formula	case	functional	remark	binding energy (positive if bound) relative to 2 separate atoms of interstitial H 9.1 Å into the In0.5Ga0.5As (Fermi level at the CBM of In0.5Ga0.5As) [eV]
regular As-As bond with added 2 H near the interface of Al2O3 on As-terminated In0.5Ga0.5As(001)	1.2 Å into the In0.5Ga0.5As from interface 1, the upper As-terminated (001) face of In0.5Ga0.5As against Al2O3	r²SCAN	one site in one model; not checked against measurements	1.73